formula & symmetry & theory & ionization energy [eV] \\
\hline
Co$_{4}$Cr$_{2}$O$_{9}$(01$\bar{1}$2) & P$\bar{3}$c1 & r2SCAN & 5.46 \\
ordered In$_{0.8}$Ga$_{0.2}$N(100) & P4$_{2}$/mnm & r2SCAN+rVV10 & 5.35 \\
CdSnAsP(013) & I2$_{1}$2$_{1}$2$_{1}$ & r2SCAN+rVV10 & 5.01 \\
TlScS$_{2}$(0001) & R$\bar{3}$m & r2SCAN+rVV10 & 4.28 \\